With rev-vdW-DF2, we obtain for the reaction NH2CH2CH2NH* → NH2CH2CH2N* + H* on Al/Ni-terminated NiAl(110) (remark: not checked against measurements) a reaction energy E_rxn, non-interacting separate adsorbates of -0.23 eV.
With r2SCAN+rVV10//rev-vdW-DF2, we obtain for N2H4 adsorbed on the Rh(111) surface with 1.3 preadsorbed acetylacetonate ligands per nm² (1.57 nm² cell, acac: acetylacetonate) (remark: the same calculation in rev-vdW-DF2 missed its lab check on clean surfaces; the slab's lower magnetic state isn't used; the clean surface's cell may differ in width) an E_ads − E_ads(clean surface), positive if weaker of -0.26 eV.
Calculations on the reaction Hf(OtBu)4 → Hf(OtBu)3* + OtBu* (Hf(OtBu)4 = tetrakis(tert-butoxo)hafnium) at a full inhibitor layer of ethanol (bound by EtOH → C2H5O* + ½ H2; 4.7 per nm²) on pristine Cu(111) (lateral cell area 1.48 nm², under 10 Pa of gas) with transition-state theory on rev-vdW-DF2//r2SCAN+rVV10 (remark: not checked against measurements; the inhibitors move aside, over an unknown barrier; with estimated vibrations) yield a log k (base 10, k in s⁻¹) for the surface reaction from the adsorbed state at 250 °C of -18.6.
Calculations on the reaction La-O + NH3 → La-NH2 + H-O of one molecule with one La-O bond in amorphous LaAlO3 (at one 2.33 Å bond picked as typical, with the attacked La bonded to 7 O, and the leaving O to 1 Al and 2 La at angles of 98° and 131° to the bond) with PBE0-D3(BJ) on r2SCAN+rVV10 geometries (remark: a learned potential made the glass) yield a calculated E_LUMO − E_HOMO at Γ for the starting cell without the molecule of 6.04 eV, a calculated band gap Eg of the simulation cell (Γ point, pre-reactive complex) of 6.15 eV, a calculated gamma-point energy gap of the simulation cell at the TS geometry of 6.14 eV and a calculated product-state energy gap of the cell at the Gamma point of 6.06 eV.
Calculations on Rh(C2H5)(PF3)2 adsorbed on Al/Rh-terminated RhAl(110) with rev-vdW-DF2 (remark: this method missed its lab check) yield a formation energy w.r.t. Rh(s) + CH4(g) + HF(g) + PH3(g) + H2(g) of -3.67 eV.
Calculations on one triplet O2 molecule in 7 at.% F-doped silica glass (SiOF) modeled as Si36F8O68 with r2SCAN+rVV10 (remark: not checked against measurements; the glass is a bond-switching model; the search can miss sites where the gas takes an electron or reacts; in some cells the top is approximate, as no saddle converged) yield an energy barrier for permeation from the gas phase to the highest saddle point on the most favourable path through the glass, median across 5 simulation cells of 0.28 eV, a ZPVE-corrected permeation energy barrier (top of the easiest percolation path through the glass, free gas taken as zero, median over 5 cells) of 0.32 eV, an overall diffusion barrier along the optimal minimum-energy path (MEP) through the glass, referenced to the lowest-energy site (5-cell median) of 0.59 eV and a zero-point-corrected migration barrier (maximum along the most favorable pathway through the glass, referenced to the deepest site, median of 5 simulation cells) of 0.61 eV.
Calculations on gaseous ZnMe(vinyl)⁺ (doublet, cation of: methyl(vinyl)zinc) with ωB97X-D3(BJ) yield a distance from the Zn centre to the nearest ligand C atom of 1.928 angstrom, a longest center-to-ligand Zn–C distance of 2.073 angstrom and an angle C-Zn-C of 177 °.
With DFT (PBEsol), we obtain for the band of the bend of SiH bonded to three Si (4 modes per cell) at the reacting site before the step H* + H* → H2(g) (at two bonded surface atoms (Si-H and Si-H)) on (110)-oriented Si with H surface termination (in-plane cell area of 1.3 nm²) (remark: not checked against measurements; rough, from few k-points) a total in-plane IR intensity per cell (both components added) of 1100 km/mol.
Calculations on Si-site Li (LiSi) in nickel monosilicide (NiSi) (space group Pnma) with optB86b-vdW on r2SCAN geometries (remark: not checked against measurements) yield a heat of solution of lithium (references: bulk Li and bulk Si) of 0.43 eV.
With PBEsol on HSE06 geometries, we obtain for Zr-site La (LaZr) in baddeleyite (zirconium dioxide) (charge +1, spin 1, about C1 symmetry, nucleus: Zr with 7 O at 2.03 to 2.33 Å, 3.96 Å from the atom with the most spin) (remark: a lower, rearranged state exists) an e²qQ/h (⁹¹Zr) of 24.6 MHz and a Voronoi spin population of the atom of 0.007 electrons.
Calculations on a Zn atom (neighbours O at 1.90, 1.94 and 2.06 Å; H at 1.62 Å; nearest metal Ga at 2.99 Å; 1.62 Å from the defect) at interstitial H (charge 0; as H on metal; nearest metals Zn at 1.6 Å, In at 2.2 Å, Ga at 2.5 Å, Ga at 3.1 Å and Ga at 3.2 Å) in amorphous In-Ga-Zn-O (In:Ga:Zn = 1:3:2) with r2SCAN meta-GGA (remark: a learned potential made the glass; the structure isn't a minimum in HSE06; this form is never the stable one in HSE06) yield a spin-up minus spin-down s-electron count in the atomic PAW sphere of 0.005 electrons, a p-projected spin density integrated over the atomic PAW sphere of 0.015 electrons and a d-projected spin population within the atomic PAW sphere of 0.026 electrons.
With PBEsol ΔSCF on r2SCAN+rVV10 geometries, we obtain for a surface Ru atom (bonded to O and 9 Ru, and to Mo of the adsorbate; 1.2 Å below the adsorbate-free surface's top heavy atom; one of 3 alike) beside reacted MoCl5 (split into Cl4Mo (on Ru) and Cl (on Ru)) on Ru(0001), with a quarter layer of O in hcp hollows (2×2) (coverage 0.99 per nm²) (remark: its lab check passed, but had no case like this; other products may be lower) a Ru 3d5/2 core-level binding energy (CLBE, Fermi-level reference, aligned to one measured peak) of 280.09 eV and a ΔEB(Ru 3d5/2) relative to the substrate line of 0.10 eV.
With HSE06 hybrid DFT, we obtain for interstitial H near the interface of SiO2 on the polar faces of 4H-SiC (4.6 Å into the 4H-SiC from interface 1, the Si face, (0001), of 4H-SiC against SiO2, bonded to 1 C + 1 Si at charge +1, bonded to 3 Si at charge -1, Fermi level at the VBM of 4H-SiC, against H2 molecules) (remark: one site in one model; its depth differs with its charge; not checked against measurements) a formation energy (q = -1) of 4.06 eV.
Calculations on the gas-phase dissociation VO(OiPr)2 → V(OiPr)2 + O with PBE0-D3(BJ)//ωB97X-D3(BJ) (remark: not checked against measurements) yield a bond dissociation energy D_0 of 5.73 eV.
With harmonic transition-state theory on rev-vdW-DF2, we obtain for surface decomposition of CH3C(CH2)NH2* to CH3C(CH2)NH* + H* on the Si termination of NiSi2(111) (remark: this method missed its lab check on barriers) a log10(k1/s⁻¹), forward step, T = 200 °C of 7.5, a log10(k1/s⁻¹), forward step, T = 300 °C of 8.3, a log10(k1/s⁻¹), forward step, T = 400 °C of 8.9, a 300 °C reverse rate constant per site at unit coverages, log10(k/s⁻¹) of 5.3 and a log10 of the reaction probability per gas-surface collision at 300 °C of -0.1.
Calculations on Sn-for-O substitution in a freestanding monolayer of SnO with HSE06 hybrid DFT (remark: the same atoms are lower as another defect; an unsure charge correction; such values missed their lab check) yield a (+2/+1) thermodynamic transition level above the valence band edge of 0.33 eV, a (+2/+1) thermodynamic transition level below the conduction band edge of 3.66 eV and a position of the +2/+1 defect transition level relative to E_vac of -5.77 eV.